Computed values

PBE predicts that Al$_4$As$_3$Sb (space group Cm) ((010)-plane biaxial strain: -0.5%) has a longest As bond length in the first coordination shell of 2.517 Å and a perpendicular strain ε$_⊥$ along the (010) normal of 0.299 %. PBE+D3(BJ) gives VAsCl (space group Amm2) ((100)-plane biaxial strain: -1.5%) a longest As bond length in the first coordination shell of 2.587 Å and a perpendicular strain ε$_⊥$ along the (100) normal of 0.941 %. PBEsol predicts that Fe$_2$AsSb (space group Amm2) ((001)-plane biaxial strain: +2%) has a longest As bond length in the first coordination shell of 2.472 Å and a perpendicular strain ε$_⊥$ along the (001) normal of -2.113 %. LDA predicts that BaZn$_2$As$_2$ (space group Pnma) has a longest As bond length in the first coordination shell of 2.560 Å. PBEsol predicts that Ga$_2$AlAs$_3$ (space group Imm2) ((001)-plane biaxial strain: -1%) has a longest As bond length in the first coordination shell of 2.451 Å and a perpendicular strain ε$_⊥$ along the (001) normal of 0.938 %. PBEsol gives Cu$_4$BiAs$_3$S$_4$ (space group Pm) ((001)-plane biaxial strain: -0.8%) a longest As bond length in the first coordination shell of 2.530 Å and a perpendicular strain ε$_⊥$ along the (001) normal of 0.772 %. LDA predicts that HfTiOs2As2 (space group Amm2) (+0.5% biaxial strain in the (100) plane) has a longest As bond length in the first coordination shell of 2.848 Å and a perpendicular strain ε$_⊥$ along the (100) normal of -0.625 %. PBE predicts that Nb$_6$AsP$_5$ (space group C2) (ε_[100] = +2%, uniaxial) has a longest As bond length in the first coordination shell of 2.610 Å and an average transverse strain of -0.477 %. PBEsol gives As$_3$Sb (space group Pm) (at a pressure of 1 GPa) a longest As bond length in the first coordination shell of 3.218 Å and a volume change of -1.976 %. PBE gives GaBAsSb (space group Pmm2) (+1.5% uniaxial strain along [100]) a longest As bond length in the first coordination shell of 2.450 Å and an average transverse strain of -0.272 %. PBE gives Al4AsPSb2 (space group Pm) (at 1.5 GPa) a longest As bond length in the first coordination shell of 2.495 Å and a volume change of -2.355 %. PBEsol gives ZnSnPAs (space group I212121) (-0.75% uniaxial strain along [001]) a longest As bond length in the first coordination shell of 2.599 Å and an average transverse strain of 0.256 %. r²SCAN gives In$_2$AlPAs$_2$ (space group Imm2) a longest As bond length in the first coordination shell of 2.639 Å. PBEsol gives Mn2PAs (space group Pmn21) (-1.5% biaxial strain in the (001) plane) a longest As bond length in the first coordination shell of 2.692 Å and a perpendicular strain ε$_⊥$ along the (001) normal of 1.175 %. PBE predicts that Al$_5$GaAs$_4$Sb$_2$ (space group P1) ((100)-plane biaxial strain: -1%) has a longest As bond length in the first coordination shell of 2.506 Å and a perpendicular strain ε$_⊥$ along the (100) normal of 0.602 %. PBE predicts that Ga4AlAsPSb3 (space group Cm) (-3% uniaxial strain along [001]) has a longest As bond length in the first coordination shell of 2.516 Å and an average transverse strain of 0.613 %. PBEsol predicts that Al$_5$P$_4$As (space group Imm2) has a longest As bond length in the first coordination shell of 2.449 Å. PBE gives InAlAsP (space group Pmm2) (ε_[100] = -2%, uniaxial) a longest As bond length in the first coordination shell of 2.624 Å and an average transverse strain of 0.510 %. PBEsol gives In$_4$PAs$_3$ (space group Pmm2) ((001)-plane biaxial strain: -1.2%) a longest As bond length in the first coordination shell of 2.632 Å and a perpendicular strain ε$_⊥$ along the (001) normal of 1.339 %. PBE gives Ga6PAs2Sb3 (space group Pm) (-0.75% uniaxial strain along [001]) a longest As bond length in the first coordination shell of 2.537 Å and an average transverse strain of 0.168 %. PBE gives westerveldite (iron monoarsenide) a longest As bond length in the first coordination shell of 2.495 Å. PBE gives Ga$_4$P$_3$As (space group Amm2) (at a pressure of 1.5 GPa) a longest As bond length in the first coordination shell of 2.439 Å and a volume change of -1.956 %. PBEsol predicts that ScTaIn$_2$As$_2$ (space group F222) ((001)-plane biaxial strain: +0.75%) has a longest As bond length in the first coordination shell of 3.093 Å and a perpendicular strain ε$_⊥$ along the (001) normal of -0.384 %. r²SCAN predicts that RuAs (space group Pnma) (-3% uniaxial strain along [001]) has a longest As bond length in the first coordination shell of 2.583 Å and an average transverse strain of 1.613 %. PBE gives Ca$_3$AsSb (space group Pmm2) a longest As bond length in the first coordination shell of 3.033 Å. PBEsol gives Al$_3$As$_2$Sb (space group Imm2) a longest As bond length in the first coordination shell of 2.486 Å. PBE gives TaNbAsP (space group Cm) ((010)-plane biaxial strain: -0.75%) a longest As bond length in the first coordination shell of 2.624 Å and a perpendicular strain ε$_⊥$ along the (010) normal of 0.712 %. PBE gives PtNiAlAs (space group Pmn21) (+0.75% biaxial strain in the (001) plane) a longest As bond length in the first coordination shell of 2.899 Å and a perpendicular strain ε$_⊥$ along the (001) normal of -1.026 %. PBE predicts that H$_2$PbFe$_2$As$_2$O$_{10}$ (space group C2/m) ((100)-plane biaxial strain: -1%) has a longest As bond length in the first coordination shell of 1.771 Å and a perpendicular strain ε$_⊥$ along the (100) normal of 0.710 %. r²SCAN predicts that TaNbW$_2$As$_8$ (space group Cm) ((100)-plane biaxial strain: -3%) has a longest As bond length in the first coordination shell of 2.939 Å and a perpendicular strain ε$_⊥$ along the (100) normal of 2.044 %. PBE predicts that InGaPAs (space group Pmm2) (ε_[010] = +1.2%, uniaxial) has a longest As bond length in the first coordination shell of 2.635 Å and an average transverse strain of -0.281 %. PBEsol predicts that GaAl$_5$As$_6$ (space group Pmm2) (ε_[010] = +2%, uniaxial) has a longest As bond length in the first coordination shell of 2.477 Å and an average transverse strain of -0.517 %.